| compound | space group | method | remark | mixing energy relative to Sb₂Te₃ and Sb₂Se₃ in the R3̄m structure [meV per atom] |
|---|---|---|---|---|
| Sb2TeSe2 | C2/m | HSE06+D3(BJ) | doubtful: it includes the strain energy of another functional's geometry | -3.739 |